Simulation summary

- CaNa2Cl4 (space group Pbam, #55), ion: Na, by: vacancy, directions: 1: PBEsol (on a learned potential's structures, which DFT didn't relax again where its forces were small, with any size correction from that potential's own relaxations) Em(V_Na) 0.17 eV
- threefold-coordinated oxygen vacancy adjacent to Sr in ZrO2 at Δμ(O) = −2 eV: HSE06 thermal trap depth of the first electron 1.30 eV, lattice relaxation energy for the first electron 0.960 eV, binding energy 1.53 eV
- HfPb2O6 (space group Pbcn, #60): HSE06+D3 calculated minimum vertical gap between the valence and conduction bands 2.36 eV, calculated density 9.93 g/cm³, ΔE vs. competing phases 20 meV per atom
- MnOBr (space group Pmmn, #59): r2SCAN+rVV10 enthalpy of formation -1.57 eV per atom
- InLuBaO4 (space group Pnma, #62): r2SCAN+rVV10 hydrogenic donor binding energy 28.66 meV, effective Bohr radius of a hydrogenic donor 16.5 Å, effective static dielectric constant seen by a point charge 15.1
- BiCd2O6P (space group P2_12_12_1, #19): r²SCAN magnetization M 0.00 Bohr magnetons per atom
- InF3 (space group R-3c, #167): HSE06 calculated band-gap energy 6.51 eV [measured: band gap 8.2 eV]
- ThSbCl (space group P4/nmm): r2SCAN+D4 enthalpy of formation -1.64 eV per atom
- WO3 (space group P2_1/c, #14): r²SCAN magnetization M 0.00 Bohr magnetons per atom
- TiTb2N2S2 (space group I4/mmm, #139): r²SCAN mean atomic volume 15.8 Å³ per atom
- ScSeS (space group Immm): PBE magnetization M 0.00 Bohr magnetons per atom
- (311) rocksalt YO surface: r2SCAN+rVV10 E_vac − EF 2.92 eV
- (01-12) Ga2Ni2Si surface (space group P-3m1, #164): learned potential, on a structure that it relaxed and DFT didn't carbon adatom adsorption energy Ead predicted by an ML potential on its own relaxed structure 2.98 eV, oxygen adatom adsorption energy Ead predicted by an ML potential on its own relaxed structure 0.02 eV, E_ads(C) − E_ads(O) (MLIP relaxation and energies) 2.95 eV
- MgO: MgO with 1 B and 1 N added, and 2 Mg and 1 O removed, in charge state −2, structure 8a11b3: PBEsol energy relative to the initial configuration -0.84 eV
- Te impurity in Si (thickness 3 µm, doping 1.2e15 cm⁻³): drift-diffusion with capture rates from HSE06-corrected PBE levels and PBE couplings log10 of the dark current density -18.8 A/cm²
- HfLaN2 (space group R-3m, #166): r²SCAN magnetization M 0.00 Bohr magnetons per atom